1. alpha-quartz GeO2 [P3121], Al on Ge's site next to F on O's site, charge +1, spin 1/2, about C1 symmetry, nucleus: Ge with 4 O at 1.72 to 1.84 Å, 1.84 Å from the atom with the most spin: DD-PBE0 on HSE06 geometries (remark: HSE06, which gave the structure, may spread the hole too far) e²qQ/h of ⁷³Ge -57.7 MHz, ∫(ρ↑ − ρ↓) dV over the atom's Voronoi cell -0.009 electrons
2. α-quartz silica, Tc dopant on a Si site, charge 0, spin 1/2, about C2 symmetry, nucleus: O with 1 Si at 1.62 Å and 1 Tc at 1.86 Å, 1.86 Å from the atom with the most spin, mean of 2 alike: HSE06 (remark: the ground state is unsure) isotropic hyperfine interaction with the oxygen-17 nucleus -4.75 MHz, ¹⁷O anisotropic HFCC A_aniso (A∥ = A_iso + 2A_aniso) -10.7 MHz, C_Q(¹⁷O) -5.08 MHz, η_EFG 0.45, ∫(ρ↑ − ρ↓) dV over the atom's Voronoi cell 0.054 electrons, local s-channel spin population (PAW-sphere projection) 0.001 electrons
3. amorphous In-Ga-Zn oxide (In:Ga:Zn = 3:2:1), O atom (bonded to 2 In and 1 Ga; 2.93 Å from the defect) at an O vacancy holding one H (charge -1; as H on metal; the missing O was bonded to 1 In, 1 Ga and 1 Zn; nearest metals In at 1.7 Å, Ga at 1.8 Å, Ga at 2.7 Å, Ga at 3.1 Å and In at 3.7 Å): r2SCAN (remark: such values missed their lab check; a learned potential made the glass; metals trap two of the electrons, and in HSE06 such forms are almost never as stable as charge +1; includes a lasting rearrangement of the glass) ¹⁷O C_Q 4.14 MHz, quadrupolar asymmetry 0.72
4. SiH3SiH2SiH2 adsorbed on Si-terminated CoSi2(111) precovered with 3.6 CO per nm², 1.12 nm² cell: optB88-vdW//rev-vdW-DF2 (remark: the same calculation in rev-vdW-DF2 missed its lab check on clean surfaces) formation energy relative to SiH4(g) and H2(g) -0.70 eV
5. substitutional Cl on the O site in amorphous In-Ga-O (In:Ga = 1:5), at an O site with original Ga–O bond lengths of 1.87, 1.91 and 1.92 Å, E_F at the CBM, referenced to ½Cl2 and ½O2: HSE06 (relaxed in HSE06) (remark: a learned potential made the glass; not checked against measurements; one site in one model; includes a lasting rearrangement of the glass) ΔE_f (charge +1) 2.15 eV
6. gaseous BH2(OH2), name: aquadihydridoboron: r2SCAN-D4//ωB97X-D3(BJ) (remark: not checked against measurements; the neutral has a lower form; this method's vertical and adiabatic electronic energies are in an impossible order, so at least one is poor) adiabatic electron affinity (AEA) with the anion as a loose complex of fragments 3.39 eV
7. gaseous YCl3(thf), name: trichloro(tetrahydrofuran)yttrium: PBE0-D3(BJ)//ωB97X-D3(BJ) (remark: not checked against measurements) vertical ionisation energy (VIE) 10.11 eV, adiabatic IE 9.49 eV, EA_ad 0.38 eV, first VDE of the corresponding monoanion 1.16 eV
8. TiB2 [P6/mmm], Bi on B's site, rich limits set by the pure elements or spontaneous vacancies, ignoring other compounds: RPBE on r2SCAN geometries (remark: not checked against measurements; may not be converged with the cell's size) heat of solution of bulk bismuth at the Ti-rich limit 10.43 eV, heat of solution of bulk bismuth at the B-rich limit 11.98 eV
9. bond-breaking step NH3* → NH2* + hydrogen adatom on molybdenum (110) with a preadsorbed CH2CHCHCH2 density of 1.8 nm⁻², periodic surface cell of 1.12 square nanometres: optB88-vdW//rev-vdW-DF2 (remark: the same calculation in rev-vdW-DF2 missed its lab check on clean surfaces' barriers; the layer has a lower arrangement that the search missed; any barrier to entering the layer is left out) transition-state energy referenced to the vapour-phase reactant -0.19 eV
10. InGaZnO4 (space group R3m) with 6.25% B substitution on the Zn sublattice (7.7×10²⁰ cm⁻³), crystalline, separate Ga and Zn layers, periodic dopants (q = 0, site sym. m), undoped r2SCAN cell, w/o SOC: TASK on r2SCAN geometries (remark: not checked against measurements; another form is close in energy, and other methods may prefer it) Fermi energy above the conduction band edge for jellium doping of the pure host to the same electron density 0.925 eV
11. monoclinic IGZO [P2/m, no. 10], F interstitial adjacent to a Li dopant on a Zn site, Ga and Zn ordered in rows, charge +1, spin 3/2, about C1 symmetry, nucleus: Li with 1 F at 1.87 Å and 3 O at 1.94 to 2.22 Å, part of the defect, 2.41 Å from the atom with the most spin: PBEsol on HSE06 geometries ⁷Li isotropic hyperfine coupling constant -0.34 MHz, anisotropic ⁷Li hyperfine constant b (A∥ = a + 2b) 0.53 MHz, ⁷Li quadrupole coupling constant (QCC) -0.22 MHz, ∫(ρ↑ − ρ↓) dV over the atom's Voronoi cell 0.003 electrons
12. alpha-aluminum oxide [R-3c, no. 167], Cl dopant on an O site adjacent to a C dopant on an O site, charge 0, spin 1/2, about C1 symmetry, nucleus: O with 4 Al at 1.86 to 1.96 Å, 2.69 Å from the atom with the most spin: HSE06 isotropic hyperfine interaction with the oxygen-17 nucleus -32.2 MHz, ¹⁷O anisotropic HFCC A_aniso (A∥ = A_iso + 2A_aniso) -5.67 MHz, C_Q(¹⁷O) 2.26 MHz, η_EFG 0.34, ∫(ρ↑ − ρ↓) dV over the atom's Voronoi cell 0.040 electrons, local s-channel spin population (PAW-sphere projection) 0.004 electrons
13. metathesis reaction RuCl2(CO)3 + Al(CH3)3 → Ru(CH3)Cl(CO)3 + Al(CH3)2Cl in the gas phase: ωB97X-D3(BJ) Al-Cl distance (new bond, second product) 2.11 Å, Mayer bond order (MBO) of the newly formed Al–Cl bond in the second product 1.14, Hirshfeld (stockholder) charge on the second product's Al atom 0.58 e
14. 3C-silicon carbide [F-43m, no. 216], Co dopant on a Si site, spin-polarized, total moment 1 μB at charge state 0 and 2 μB at charge state -1, not the lowest-energy structure but a metastable one at charge state -1: HISS (remark: such barriers missed their lab check, and real ones can be far lower) Marcus electron-capture barrier, q = 0 0.64 eV, nonradiative hole capture barrier in the Marcus approximation, charge state -1 before capture 0.95 eV
15. anatase (titanium dioxide), N dopant on an O site adjacent to an Al dopant on a Ti site, charge +1, C1 but nearly Cs symmetry, local vibrational mode: the only one, mainly a stretch of O-N: r2SCAN mode kinetic energy fraction on the defect N 0.50, mode kinetic energy fraction on O at 1.34 Å from the defect's N 0.48, tilt of the defect N atom's oscillation direction away from the c-axis 21 °
16. H diffusion in bulk W: r2SCAN (remark: this method missed its lab check) total activation energy for diffusion 0.22 eV
17. β-gallium(III) oxide [C2/m, no. 12], Ca dopant on a Ga site adjacent to an Al dopant on a Ga site, charge 0, spin 1/2, on the Ga site with 6 O at a mean 2.00 Å and the Ga site with 6 O at a mean 2.00 Å, about C1 symmetry, nucleus: Ga with 4 O at 1.83 to 1.87 Å, 4.19 Å from the atom with the most spin: DD-PBE0 on HSE06 geometries (remark: the isotropic part lacks core polarization) isotropic hyperfine parameter a(⁶⁹Ga) -6.60 MHz, axial hyperfine coupling constant b of ⁶⁹Ga (with A∥ = a + 2b) 1.69 MHz
18. Ga-Zn-O in the amorphous phase (Ga:Zn at. ratio 1:1), O atom (bonded to 2 Ga and 1 Zn; 2.55 Å from the defect) at interstitial H (charge +1; as a hydroxyl; nearest metals Ga at 2.4 Å, Zn at 2.7 Å, Ga at 2.8 Å, Zn at 2.8 Å and Ga at 3.4 Å): r2SCAN (remark: such values missed their lab check; a learned potential made the glass) ¹⁷O C_Q 4.52 MHz, quadrupolar asymmetry 0.33
19. tetragonal iridium oxide [P42/mnm, no. 136], Mg diffusion via vacancies, on the Ir sublattice, in a pair with one Ir vacancy: RPBE on r2SCAN geometries (remark: not checked against measurements; a structure wasn't relaxed in its final electronic state) impurity–vacancy binding energy (positive if attractive) 0.02 eV
20. c-indium(III) oxide, Mo dopant on an In site adjacent to an Al dopant on an In site, most favourable atomic arrangement for each defect charge: HSE06 (remark: the supercell may bias an open shell's anisotropy; not checked against measurements) ΔE^f (q = +2, E_F = E_v, hydrostatic, ΔV/V_0 = -1.5%) -198 meV, ΔE^f (q = +2, E_F = E_v, hydrostatic, ΔV/V_0 = +1.5%) 183 meV, formation energy shift for q = +2 at E_F = E_V under -2% in-plane biaxial strain on (001), energetically preferred orientation -260 meV, formation energy shift for q = +2 at E_F = E_V under +2% in-plane biaxial strain on (001), energetically preferred orientation 211 meV, formation energy at -1% strain under [110] uniaxial stress relative to the unstrained crystal, charge state +2, energetically most favourable orientation, Fermi level at the valence band maximum -76 meV, formation energy at +1% strain under [110] uniaxial stress relative to the unstrained crystal, charge state +2, energetically most favourable orientation, Fermi level at the valence band maximum 20 meV
21. cubic ruthenium monosilicide [Pm-3m, no. 221], under equibiaxial tensile strain in the (111) plane, relaxed along the normal: r2SCAN (remark: past the first instability in r2SCAN) ΔV/V_0 at 18% biaxial strain 28.5 %, ΔV/V_0 at 20% biaxial strain 32.4 %, ΔV/V_0 at 22% biaxial strain 36.5 %, ΔV/V_0 at 24% biaxial strain 40.7 %, ΔV/V_0 at 26% biaxial strain 45.0 %
22. zincblende aluminum arsenide [F-43m, no. 216], H interstitial adjacent to a C dopant on an As site, charge 0, C3v symmetry, local vibrational mode: the 6th highest of 9, mostly of atoms other than the defect's H and C, 2-fold degenerate, in a phonon gap: r2SCAN highest single-atom kinetic energy fraction of the mode among 3 Al neighbors at 2.02 Å from the defect C atom 0.24, fractional contribution to the mode's kinetic energy from the 2nd largest contributor of 3 aluminum atoms 2.02 Å from the defect's carbon 0.22, fraction of the mode's kinetic energy on an Al atom 2.02 Å from the defect's C (3rd largest fraction among 3 such atoms) 0.19, mode kinetic energy fraction on the top contributor of 3 nearby As atoms 0.05, fraction of the mode's kinetic energy on a nearby As atom (2nd largest contribution among 3 such atoms) 0.04, squared amplitude of the normalized mass-weighted eigenvector on a nearby As atom (3rd largest value among 3 such atoms) 0.04
23. Ge(111):H (1 H per top Ge), etch step (*Ge)SiF3 + HCl(g) → *GeH + SiClF3(g) (HCl breaking the last Si-Ge back bond), lateral cell size: 1.25 nm²: r2SCAN+rVV10 (remark: its k-points omit Γ, so the gap may be too wide) calculated pre-reaction bandgap of the thin slab with surface states 1.49 eV, calculated transition-state bandgap of the thin slab with surface states 1.49 eV, calculated thin-slab band gap including surface states after the reaction step and removal of any gaseous product 1.49 eV
24. cubic dysprosia [Ia-3, no. 206], Pb dopant on a Dy site, Wyckoff 8a site, 6-fold coordinated by O, mean neighbour distance 2.28 Å: r2SCAN with HSE06 band edges (remark: spin-orbit coupling matters here, and is left out; the host's gap may be too narrow; this method missed its lab check; 4f levels left out) (+/−) thermodynamic transition level above the valence band edge 2.56 eV, (+/−) thermodynamic transition level below the conduction band edge 2.90 eV